We ran r²SCAN+U+rVV10 on triclinic Mn7CdBa16I48 in #2 (remark: the magnetic order is undecided) and found that its largest local moment is 4.61 μ_B, its net magnetization is 0.02 T and its min(E_non-FM) − EFM is -1 meV per magnetic atom.